DFT results

A defect pair of titanium on the hafnium site and a lithium interstitial (Ti_{Hf}–Liᵢ) in monoclinic HfO₂ (M_tot = 0 μ_B at q = +1, M_tot = 1 μ_B at q = 0) was studied in HSE (remark: such barriers missed their lab check, and real ones can be far lower), where its non-radiative electron-capture barrier by Marcus theory, starting from charge state +1 equals 0.39 eV.